Calculated properties

clean NiSi(010) (Pnma setting, b the shortest axis), C atom (bonded to 3 H and C) of intact adsorbed HNEtMe, areal coverage of 0.89 per square nanometer / PBEsol ΔSCF on r²SCAN+rVV10 geometries (remark: its lab check passed, but had no case like this; the thin slab distorts; the surface is metastable, as it has a lower form; the hole is probably overscreened in this small cell) / core-level C 1s binding energy (from the Fermi level, calibrated to one measured line): 285.80 eV
bare amorphous InGaZnO4, C atom (in C4H10In; bonded to 2 H, C and In; one of 2 alike) of reacted InEt3 (split into C4H10In (on O) and C2H5 (on In)), coverage 0.86 per nm² / HSE06 ΔSCF on r²SCAN+rVV10 geometries (remark: its lab check passed, but had no case like this; one small patch, and a learned potential made the glass; other products may be lower) / core-level C 1s binding energy (from the vacuum level of the adsorbate-free surface, calibrated to one measured line): 289.74 eV
clean W(110), C atom (in C4H10Ga; bonded to 3 H and C; C-C 1.52 Å) of reacted GaEt3 (split into C4H10Ga (on W) and C2H5 (on W)), areal coverage of 0.88 per square nanometer / RPBE ΔSCF on r²SCAN+rVV10 geometries (remark: its lab check passed, but had no case like this; other products may be lower) / core-level C 1s binding energy (from the Fermi level, calibrated to one measured line): 284.66 eV
pristine (0001) facet of α-phase Al<sub>2</sub>O<sub>3</sub>, C atom (bonded to N and 2 C; C-N 1.35 Å, C-C 1.40 to 1.41 Å) of intact adsorbed benzotriazole, areal coverage of 0.73 per square nanometer / HSE06 ΔSCF on r²SCAN+rVV10 geometries (remark: its lab check passed, but had no case like this) / core-level C 1s binding energy (from the vacuum level of the adsorbate-free surface, calibrated to one measured line): 291.41 eV
Mo(110) surface with a 1/2 ML (2×1) oxygen overlayer in threefold sites, C atom (in C5HF6O2; bonded to H and 2 C) of reacted hexafluoroacetylacetone (enol) (split into C5HF6O2 (on Mo) and H (on O)), areal coverage of 0.89 per square nanometer / RPBE ΔSCF on r²SCAN+rVV10 geometries (remark: its lab check passed, but had no case like this; other products may be lower) / core-level C 1s binding energy (from the Fermi level, calibrated to one measured line): 284.14 eV
unpassivated silicon (100) in the p(2×2) tilted-dimer structure, C atom (bonded to H, N and C, and to Si of the surface; one of 2 alike) of intact adsorbed pyrrole, areal coverage of 0.85 per square nanometer / r²SCAN ΔSCF on r²SCAN+rVV10 geometries / core-level C 1s binding energy (from the vacuum level of the adsorbate-free surface, calibrated to one measured line): 289.83 eV
clean Al(111), C atom (bonded to 3 H and C; one of 2 alike) of intact adsorbed acetylacetone (enol), areal coverage of 0.91 per square nanometer / PBEsol ΔSCF on r²SCAN+rVV10 geometries (remark: its lab check passed, but had no case like this; the hole is probably overscreened in this small cell) / core-level C 1s binding energy (from the Fermi level, calibrated to one measured line): 285.25 eV
gaseous tris(dimethylamino)arsine (As(NMe2)3), C atom (bonded to 3 H and N; one of 6 alike), one molecule in free space / RPBE ΔSCF on r²SCAN+rVV10 geometries (remark: its lab check passed, but lacked some of these elements) / core-level C 1s binding energy (from the vacuum level, calibrated to one measured line): 290.81 eV / core-level C 1s binding-energy shift (relative to C bonded to 4 H in gaseous CH4): -0.03 eV
dehydrated amorphous SiO<sub>2</sub> with strained, exposed Si sites and 1.4 free OH/nm², C atom (in CH3; bonded to 3 H, and to Si of the surface) of reacted HfCp2Me2 (split into C11H13Hf (on O) and CH3 (on Si)), areal coverage of 0.69 per square nanometer / PBEsol ΔSCF on r²SCAN+rVV10 geometries (remark: its lab check passed, but had no case like this; one small patch, and a learned potential made the glass; the surface is metastable, as it has a lower form; other products may be lower) / core-level C 1s binding energy (from the vacuum level of the adsorbate-free surface, calibrated to one measured line): 290.03 eV
Ir(111)-(2×2)-O (θ = 1/4, fcc sites), C atom (in C10H10Co2O4; bonded to H, C and Co, and to Ir of the surface) of reacted dicobalt hexacarbonyl tert-butylacetylene (split into C10H10Co2O4 (on Ir), CO (on Ir and O) and CO2 (with O from the slab, with no bond to the surface)), areal coverage of 0.98 per square nanometer / RPBE ΔSCF on r²SCAN+rVV10 geometries (remark: its lab check passed, but had no case like this; other products may be lower) / core-level C 1s binding energy (from the Fermi level, calibrated to one measured line): 283.13 eV
hydroxylated h-La<sub>2</sub>O<sub>3</sub>(0001) with 10.0 OH nm⁻², C atom (in C3H9Si; bonded to 3 H and Si; one of 3 alike) of the adsorbed product of the step O-H* + SiMe3(NMe2) → O-SiMe3* + HNMe2, areal coverage of 0.83 per square nanometer / HSE06 ΔSCF on r²SCAN+rVV10 geometries (remark: its lab check passed, but had no case like this; one of several forms of this termination; the surface is metastable, as it has a lower form; the product may have lower forms; a little less sure, as it converged slowly) / core-level C 1s binding energy (from the vacuum level of the adsorbate-free surface, calibrated to one measured line): 288.25 eV
bare Ru(0001), C atom (in C4H10NSi; bonded to 2 H and C, and to 2 Ru of the surface) of reacted SiH3(NEt2) (split into C4H10NSi (on Ru) and 3 × H (on Ru)), coverage 0.99 per nm² / RPBE ΔSCF on r²SCAN+rVV10 geometries (remark: its lab check passed, but had no case like this; other products may be lower) / core-level C 1s binding energy (from the Fermi level, calibrated to one measured line): 284.05 eV
gaseous trifluoroacetylacetone (enol) (Htfac), C atom (bonded to 3 H and C), one molecule in free space / HSE06 ΔSCF on r²SCAN+rVV10 geometries / core-level C 1s binding energy (from the vacuum level, calibrated to one measured line): 291.75 eV / core-level C 1s binding-energy shift (relative to C bonded to 4 H in gaseous CH4): 0.91 eV
fluorinated (-111) surface of monoclinic HfO<sub>2</sub> with 18.3 F atoms per nm², C atom (bonded to H and 2 O) of intact adsorbed HCOOH, areal coverage of 0.76 per square nanometer / HSE06 ΔSCF on r²SCAN+rVV10 geometries (remark: its lab check passed, but had no case like this; the surface is metastable, as it has a lower form; a bond of the surface opens; less sure, as electrons probably drifted into a level that the hole pulls down) / core-level C 1s binding energy (from the vacuum level of the adsorbate-free surface, calibrated to one measured line): 296.82 eV
bare TiN(100), C atom (bonded to 3 H and N; one of 2 alike) of intact adsorbed 1,3-dimethylimidazol-2-ylidene, coverage 0.86 per nm² / r²SCAN ΔSCF on r²SCAN+rVV10 geometries (remark: its lab check passed, but had no case like this; the hole is probably overscreened in this small cell) / core-level C 1s binding energy (from the Fermi level, calibrated to one measured line): 287.68 eV
unpassivated germanium (100) in the p(2×2) tilted-dimer structure, C atom (bonded to 2 H, C and S) of intact adsorbed EtSH, areal coverage of 0.78 per square nanometer / HSE06 ΔSCF on r²SCAN+rVV10 geometries (remark: its lab check passed, but had no case like this; less sure, as electrons probably drifted into a level that the hole pulls down) / core-level C 1s binding energy (from the vacuum level of the adsorbate-free surface, calibrated to one measured line): 290.58 eV
OH/H-terminated AlN(10-10) (one OH on each top-layer Al, one H on each top-layer N), C atom (in C6H18HfN3; bonded to 3 H and N; one of 6 alike) of the adsorbed product of the step O-H* + Hf(NMe2)4 → O-Hf(NMe2)3* + HNMe2, areal coverage of 1.08 per square nanometer / r²SCAN ΔSCF on r²SCAN+rVV10 geometries (remark: its lab check passed, but had no case like this; the surface is metastable, as it has a lower form; the product may have lower forms) / core-level C 1s binding energy (from the vacuum level of the adsorbate-free surface, calibrated to one measured line): 289.82 eV
bare RuAl(110), C atom (bonded to H, 2 C and Ru, and to Ru of the surface) of intact adsorbed Ru(EtCp)2, coverage 1.00 per nm² / RPBE ΔSCF on r²SCAN+rVV10 geometries (remark: its lab check passed, but had no case like this; partly dissociated, with a bond stretched by over 18%; at best metastable, as a reacted form is lower) / core-level C 1s binding energy (from the Fermi level, calibrated to one measured line): 284.77 eV
β-Si<sub>3</sub>N<sub>4</sub>(0001) (6.0 NH<sub>2</sub>/nm², 6.0 NH/nm²), C atom (in C5MoO5; bonded to O and Mo; C-O 1.15 Å, C-Mo 1.97 Å) of the adsorbed product of the step Mo(CO)6 → Mo(CO)5* + CO, areal coverage of 0.67 per square nanometer / PBEsol ΔSCF on r²SCAN+rVV10 geometries (remark: its lab check passed, but had no case like this; the product may have lower forms) / core-level C 1s binding energy (from the vacuum level of the adsorbate-free surface, calibrated to one measured line): 290.40 eV
gaseous dimethyl disulfide (Me2S2), C atom (bonded to 3 H and S; one of 2 alike), one molecule in free space / HSE06 ΔSCF on r²SCAN+rVV10 geometries / core-level C 1s binding energy (from the vacuum level, calibrated to one measured line): 291.12 eV / core-level C 1s binding-energy shift (relative to C bonded to 4 H in gaseous CH4): 0.28 eV
bare CoSi2(111), ending in a Si-Co-Si trilayer, C atom (in C5O5W; bonded to O and W; one of 5 alike) of reacted W(CO)6 (split into C5O5W (on Co and Si) and CO (on Co)), coverage 0.91 per nm² / RPBE ΔSCF on r²SCAN+rVV10 geometries (remark: its lab check passed, but had no case like this; other products may be lower) / core-level C 1s binding energy (from the Fermi level, calibrated to one measured line): 285.84 eV
ZrO<sub>2</sub>(-111) (monoclinic, hydroxylated, bridging OH at 4.5 nm⁻²), C atom (in C2H5S; bonded to 2 H, C and S) of the adsorbed product of the step OH* + EtSH → SEt* + H2O, areal coverage of 0.75 per square nanometer / r²SCAN ΔSCF on r²SCAN+rVV10 geometries (remark: its lab check passed, but had no case like this; the product may have lower forms) / core-level C 1s binding energy (from the vacuum level of the adsorbate-free surface, calibrated to one measured line): 289.35 eV
diamond(100)-(2×1), with one H on each dimer atom, surface C atom (bonded to 4 C; 1.6 Å below the surface's top heavy atom; one of 8 alike) / HSE06 ΔSCF on r²SCAN+rVV10 geometries / core-level C 1s binding energy (from the vacuum level, calibrated to one measured line): 288.65 eV
clean Rh(111), C atom (in C2CoNO3; bonded to O and Co, and to Rh of the surface; one of 2 alike) of reacted Co(CO)3(NO) (split into C2CoNO3 (on Rh) and CO (on Rh)), areal coverage of 1.01 per square nanometer / RPBE ΔSCF on r²SCAN+rVV10 geometries (remark: its lab check passed, but had no case like this; other products may be lower) / core-level C 1s binding energy (from the Fermi level, calibrated to one measured line): 285.47 eV
gaseous (bis(trimethylsilyl)amido)diethylindium (InEt2(hmds)), C atom (bonded to 3 H and Si; C-Si 1.88 Å; one of 4 alike), one molecule in free space / r²SCAN ΔSCF on r²SCAN+rVV10 geometries (remark: its lab check passed, but lacked some of these elements) / core-level C 1s binding energy (from the vacuum level, calibrated to one measured line): 289.26 eV / core-level C 1s binding-energy shift (relative to C bonded to 4 H in gaseous CH4): -1.58 eV / initial-state part of the C 1s shift (relative to C bonded to 4 H in gaseous CH4): -0.48 eV / final-state (screening) part of the C 1s shift (relative to C bonded to 4 H in gaseous CH4): -1.10 eV
hydroxylated wurtzite ZnO(0001), with 5.6 bridging OH per nm², C atom (in C2H6Al; bonded to 3 H and Al; C-Al 2.00 Å) of reacted AlMe2Cl (split into C2H6Al (on O) and Cl (on Zn)), coverage 0.92 per nm² / r²SCAN ΔSCF on r²SCAN+rVV10 geometries (remark: its lab check passed, but had no case like this; the slab has an unscreened polarization field; the slab's own field lowers the top's lines by roughly 0.2 eV against the substrate's; other products may be lower) / core-level C 1s binding energy (from the vacuum level of the adsorbate-free surface, calibrated to one measured line): 286.61 eV
clean Cu(111), C atom (in C5H5; bonded to H and 2 C) of the adsorbed product of the step RuCp2 → Ru(C5H5)* + C5H5*, areal coverage of 1.14 per square nanometer / RPBE ΔSCF on r²SCAN+rVV10 geometries (remark: its lab check passed, but had no case like this; the product may have lower forms) / core-level C 1s binding energy (from the Fermi level, calibrated to one measured line): 284.22 eV